cubic SbRuO3 in Pm-3m, No. 221 by BEEF-vdW -> lowest q = 0 optical phonon frequency ν_opt (minus sign if imaginary) -272.3 cm-1, refractive index at a wavelength of 193 nm 1.527, absorption index k at 193 nm 2.203
β-O in R-3m, +1% biaxial strain in the (0001) plane by rVV10 (remark: doubtful: two programs disagree under rVV10) -> V/N 18 Å^3/atom
tetragonal Ba2Mo2NO5 in P4/mmm, No. 123 by r2SCAN meta-GGA -> V/N 13 Å^3/atom
tetragonal Cs2CrF5 in P4/mmm, No. 123 by PET-OMat-S (machine-learned potential) -> V/N 23 Å^3/atom
orthorhombic CaSnZn2O4 in Imm2, No. 44 by r²SCAN+D3(BJ) (remark: doubtful: it includes the strain energy of another functional's geometry) -> formation enthalpy -1.7 eV per atom
Ba2GeO4 in P21/c by HSE06 hybrid DFT -> calculated smallest valence-to-conduction band gap at the same k-point 5.897 eV
trigonal Ba2CN2H2 in P-3m1, No. 164 by HSE06 hybrid DFT -> calculated smallest valence-to-conduction band gap at the same k-point 4.290 eV, G_Hill 11.53 GPa, Young's modulus E in the Hill approximation 31.53 GPa, elastic stiffness c11 64.17 GPa, elastic stiffness c12 25.00 GPa, elastic stiffness c13 27.21 GPa
monoclinic BaSn2O3 in C2/c, No. 15 by r2SCAN meta-GGA (remark: doubtful) -> conduction-band effective mass 0.59 m0
monoclinic Lu2TaNbO8 in P2, No. 3, on the lattice of Gd2TaNbO8 by HSE06 hybrid DFT -> calculated VBM–CBM gap 5.2 eV
Li3Ag2Cu in Amm2, -3% biaxial strain in the (001) plane by r2SCAN meta-GGA -> V/N 15 Å^3/atom
rhombohedral ScHf2Fe9 in R-3m, No. 166, +3% biaxial strain in the (0001) plane by DFT (PBEsol) -> V/N 13 Å^3/atom
rhombohedral Mg2SnHg2S5 in R3m, No. 160, at 8 GPa by BEEF-vdW -> DOS within ~0.2 eV of EF 0.145 states/eV per atom